At the GAM level, Sn substituting for Ti in ZrTi2N in Cmmm (1 in 18) (remark: doubtful: it includes the strain energy of another functional's geometry) shows an energy of substitution of 1.61 eV.